At the DFT (r2SCAN) level, the Σ13 (001) twist grain boundary in fcc Cu (remark: this method missed its lab check) shows an E_GB of 0.747 J/m² and an excess volume per unit interface area of 0.25 Å.

According to RPBE, the (10-11)[1-210] symmetric tilt grain boundary in AlB2-type TiB2 (remark: not checked against measurements) has an E_GB of 2.777 J/m².

At the hybrid DFT (HSE06) level, the Σ3 (111)[1-10] symmetric tilt grain boundary in diamond-cubic C (remark: not checked against measurements) shows an E_GB of 0.121 J/m².

At the DFT (r2SCAN) level, the (11-24)[1-100] symmetric tilt grain boundary in hcp Hf (remark: this method missed its lab check; a lower structure may exist; may depend on the cell's size; the boundary is a wide layer) shows an E_GB of 0.622 J/m² and an interfacial excess volume per unit area of 0.14 Å.

At the RPBE level, the (11-20) twin boundary in WC-type TaN (remark: not checked against measurements) shows an E_GB of 0.740 J/m².

According to RPBE, the Σ27 (115)[1-10] symmetric tilt grain boundary in bcc W (remark: the same calculation in r2SCAN missed its lab check) has an E_GB of 2.585 J/m².

At the DFT (r2SCAN) level, the Σ3 (110) twist grain boundary in rock-salt ZrN (remark: not checked against measurements) shows an E_GB of 2.279 J/m² and an excess volume per unit interface area of 0.91 Å.

According to RPBE, the (42-63) twin boundary in hcp Ru (remark: the same calculation in r2SCAN missed its lab check) has an E_GB of 1.913 J/m².

At the DFT (r2SCAN) level, the Σ89 (13 3 0)[001] symmetric tilt grain boundary in bcc Mo (remark: this method missed its lab check) shows an E_GB of 2.102 J/m² and an interfacial excess volume per unit area of 0.24 Å.

According to RPBE, the asymmetric 46.4° grain boundary (12 -11 5)/(16 -3 -5) (Σ29) in CsCl-type NiAl (remark: not checked against measurements) has an E_GB of 1.05 J/m².

According to RPBE, the Σ29 (730)[001] symmetric tilt grain boundary in rock-salt TiN (remark: not checked against measurements) has an E_GB of 1.600 J/m².

At the RPBE level, the Σ27 (115)[1-10] symmetric tilt grain boundary in rock-salt HfN (remark: not checked against measurements) shows an E_GB of 1.593 J/m².

At the RPBE level, the Σ11 (113)[1-10] symmetric tilt grain boundary in CsCl-type RuAl (remark: not checked against measurements) shows an E_GB of 1.539 J/m².

According to DFT-PBEsol, the Σ57 (445)[1-10] symmetric tilt grain boundary in fcc Al (remark: the same calculation in r2SCAN missed its lab check) has an E_GB of 0.385 J/m².

According to DFT-PBEsol, the (101) twin grain boundary in MnP-structure NiSi (remark: not checked against measurements; a lower structure may exist) has an E_GB of 0.587 J/m².

According to DFT-PBEsol, the Σ9 (111)/(-1-15)[1-10] asymmetric tilt grain boundary in CsCl-type IrAl (remark: not checked against measurements) has an E_GB of 1.535 J/m².

At the RPBE level, the Σ35 (513)[11-2] symmetric tilt grain boundary in fcc Ag (remark: the same calculation in r2SCAN missed its lab check) shows an E_GB of 0.358 J/m².

At the DFT (r2SCAN) level, the Σ7 (321)[-111] symmetric tilt grain boundary in fluorite CoSi2 (remark: not checked against measurements) shows an E_GB of 1.311 J/m² and an excess volume per unit interface area of 0.17 Å.

At the DFT-PBEsol level, the (109)[010] symmetrical tilt grain boundary in C11b MoSi2 (remark: not checked against measurements) shows an E_GB of 1.966 J/m².

At the DFT (r2SCAN) level, the (107) symmetric tilt boundary with tilt axis [010] in C11b WSi2 (remark: not checked against measurements) shows an E_GB of 2.326 J/m² and an excess volume per unit interface area of 0.33 Å.

According to DFT-PBEsol, the Σ9 (114)[1-10] symmetric tilt grain boundary in fluorite NiSi2 (remark: not checked against measurements; a lower structure may exist; may depend on the cell's size) has an E_GB of 0.835 J/m².

According to DFT (r2SCAN), the Σ3 (110) twist grain boundary in diamond-cubic Si (remark: not checked against measurements) has an E_GB of 0.727 J/m² and an interfacial excess volume per unit area of 0.11 Å.

At the DFT (r2SCAN) level, the Σ17 (530)[001] symmetric tilt grain boundary in β-Sn (remark: this method missed its lab check; r2SCAN puts another bulk phase lower; may depend on the cell's size; the boundary is a wide layer) shows an E_GB of 0.294 J/m² and an interfacial excess volume per unit area of 0.17 Å.

According to hybrid DFT (HSE06), the Σ67 (337)[1-10] symmetric tilt grain boundary in diamond-cubic Ge (remark: not checked against measurements; a lower structure may exist; may depend on the cell's size) has an E_GB of 0.520 J/m².